First-principles data

Q: What does DFT (r2SCAN) give for a (0 0 1) slab of GaAl2PAs2 [Immm] (slab thickness = 5.7 Å)?
A: The specific surface energy is 0.91 J/m².

Task: estimate the MACE-MPA-0 (machine-learned potential) result for a (1 0 0) slab of CoPdP [P4/nmm] (slab thickness = 7.1 Å).
Answer: specific surface energy 1.54 J/m²